Computed values

| Compound | Case | Theory | Remark | Result |
|---|---|---|---|---|
| Cl on the Ni site at the (111) twin boundary in MnP-type NiSi | solute coverage 0.88 atoms/nm² | PBEsol + Landauer transport | the same calculation in r2SCAN missed its lab check on pure metals' clean boundaries; may not be converged | specific resistance added to the clean boundary's 0.050 fΩ m²; specific resistance 1.52 fΩ m²; mean electron reflection probability 48.6 %; Landauer conductance per area 0.3197 ×10¹⁵ S/m² |
| the reaction Rh(CH2CHCH2)(CO)2* → Rh(CH2CHCH)(CO)2* + H* on Si-terminated MnP-type RhSi(011) (axes b < a < c) | - | r2SCAN+rVV10//rev-vdW-DF2 | the same calculation in rev-vdW-DF2 missed its lab check; a lower path, on which other bonds change too, may exist | activation barrier from the adsorbed reactant 1.46 eV; energy of the transition state relative to the gas-phase reactant -1.69 eV |
| organosilicate glass (SiCOH) with CH2 as a quarter of its bridges (modelled as Si32C16O48H32) | one H2O molecule, at one cell's bottleneck, in a ring of 9 Si, 1 C and 8 O atoms, centred 2.16 Å from the nearest atom of the undisturbed glass, closest contact H to O 1.68 Å, at the transition state | r2SCAN+rVV10 | the glass is a bond-switching model | harmonic wavenumber of the guest with the glass held still (7th highest mode) 340 cm-1; harmonic wavenumber of the guest with the glass held still (8th highest mode) 260 cm-1 |
| amorphous HfO₂ film on amorphous InGa₃Zn₂O₈ | Hf atom (bonded to 5 O at 1.98 to 2.13 Å; 1.4 Å into the amorphous HfO2 from the interface) in a stack | r2SCAN ΔSCF on HSE06 geometries | atoms' shifts narrowly missed their lab check; one small model of the interface; the frozen core made Hf's shifts 21% too large in test molecules | core-level Hf 4f binding-energy shift (relative to the mean line inside the amorphous HfO2) 0.01 eV |
| CCO* on O-precovered Ru(0001), 13.8 O nm⁻² | simulation cell of 1.02 nm² in the surface plane | r2SCAN+rVV10//rev-vdW-DF2 | the same calculation in rev-vdW-DF2 missed its lab check on clean surfaces | formation energy (against CH4(g), H2O(g) and H2(g)) 4.47 eV; change in adsorption energy from the clean surface (positive if weaker) 1.68 eV |
| Si–C bond cleavage in Si(NH₂)₃-CH₂SiH₃ (a cluster model of SiCN) by HF in aqueous solution | 3 additional explicit water molecules, 1 M etchant, associative mechanism | ωB97M-V/C-PCM//B3LYP-D4 | this method missed its lab check; probably overstates the barrier, as another protonated group would leave first | Gibbs energy barrier at 25 °C (largest rise from the reactants or any minimum reached first, even off the path) 119.7 kJ/mol; log10 of the Eyring rate per bond in s⁻¹ (25 °C, 1 mol/L of etchant) -8.2 |
| SbMe3 adsorbed on bare Cu(111) | adsorbed as the whole molecule, 1.14 per square nanometre | rev-vdW-DF2 | - | shortest bond from adsorbate Sb to surface Cu 2.73 Å |
| Σ15 (5-12)[11-2] symmetric tilt grain boundary in fcc Al | - | r2SCAN | not checked against measurements | work of separation 1.64 J/m² |